Computed values

## tetragonal SbH₄I (P4/nmm)
rev-vdW-DF2 results
m_e*: 0.67 m_e

## tetragonal Ti₂IrRhNi₂Al₂ (P-4m2), titanium-site niobium (NbTi), 1 in 8
BEEF-vdW results
energy of substitution: 1.0 eV